* gas-phase dissociation MoO2(NMe2)⁺ → MoO(NMe2)⁺ + O: ωB97M-V//ωB97X-D3(BJ) (remark: not checked against measurements; unsure, as CCSD(T) disagrees) D(0 K) 5.53 eV
* am-InGaZnO4, O atom (bonded to 3 Ga; 2.70 Å from the defect) at interstitial H (charge -1; as a hydroxyl; nearest metals Zn at 2.2 Å, Ga at 2.2 Å, Ga at 2.6 Å, Zn at 2.8 Å and In at 3.1 Å): r²SCAN (remark: not checked against measurements; a learned potential made the glass; metals trap two of the electrons, and in HSE06 such forms are almost never as stable as charge +1; includes a lasting rearrangement of the glass; without the cell's charged background, about 0.2 eV higher per unit of positive charge; with the core hole its sign may differ) initial-state contribution to the O 1s binding energy shift from the average over O atoms in the defect-free film 0.36 eV, initial-state chemical shift of the O 1s XPS binding energy from the same atom's defect-free value -0.37 eV
* L12 Al3Sc(111) / 11 atomic planes of N-terminated rock-salt TiN(111) / L12 Al3Sc(111) junction, stack read upward, surface meshes matched 1:4:1 by count, imposed strain up to 2.3%, close-packed rows and the two electrodes each aligned: LAK + Landauer transport (remark: the same calculation in r2SCAN missed its lab check on sharp joins of pure metals; an idealized interface) specific resistance 5.01 fΩ m², average probability of electron reflection 73.0 %, areal Landauer conductance 0.1457 ×10¹⁵ S/m²
* VRh3 [Pm-3m, #221], no grain boundaries, completely diffuse surface scattering, orientation average: r2SCAN+SOC + a Boltzmann size-effect model (remark: not checked against measurements; its bulk resistivity comes from a calculation that missed its lab check) line resistivity at 295 K (5 nm CD, aspect ratio 1) 29.0 uOhm cm, line resistivity at 295 K (10 nm CD, aspect ratio 1) 19.7 uOhm cm, line resistivity at 295 K (20 nm CD, aspect ratio 1) 15.0 uOhm cm, line resistivity at 295 K (50 nm CD, aspect ratio 1) 12.2 uOhm cm
* gas-phase reaction SeH → Se + H: CCSD(T)//PBE0-D3(BJ) bond dissociation enthalpy at 298 K 311.1 kJ/mol
* Mo_6 on bare CoSi2(111) terminated by a Si-Co-Si trilayer, no reaction with the surface: r2SCAN+rVV10 (remark: this method missed its lab check; a larger cell may hold a lower, longer shape; the flat form isn't level) energy of the heaped or upright form less the flat-lying form 0.08 eV
* atomic F adsorbed on Mo/N-terminated β-Mo2N(001): rev-vdW-DF2 ΔE_ZPE upon adsorption 0.05 eV, net adsorbate charge (Bader partitioning of the electron density) -0.67 e, adsorption-induced work function change at a coverage of one adsorbate per 1.08 nm² 0.34 eV, maximum harmonic vibrational wavenumber of the adsorbate 518 cm⁻¹
* HfZrO4 [Pc], Ga on Hf's site next to a vacancy of O, polar orthorhombic phase, Hf and Zr in alternate (001) planes, charge +1, on the O site with 2 Hf at 2.04 to 2.14 Å and 1 Zr at 2.17 Å, atom: Ga with 6 O at 1.89 to 2.46 Å, part of the defect: r2SCAN ΔSCF (remark: such values missed their lab check, which had only other elements) Ga 2p core-level binding energy shift relative to substitutional Ga on the Hf site in charge state -1 0.27 eV, initial-state contribution to the Ga 2p core-level shift relative to substitutional Ga on the Hf site in charge state -1 0.26 eV, core-hole screening contribution to the Ga 2p binding-energy shift with respect to substitutional Ga_Hf with charge -1 0.01 eV